{"formula": "an O vacancy with added H near the interface of Al2O3 on GaN(0001)", "case": "4.8 Å into the amorphous Al2O3 from interface 1, the Ga face, (0001), of GaN against Al2O3", "xc": "HISS", "remark": "one site in one model; the passivant doesn't stay bonded at the defect; includes a wider rearrangement of the stack; the same calculation in HSE06 missed its lab check", "thermodynamic charge-state transition energy (+3/+1) from the valence band top of GaN [eV]": 2.63}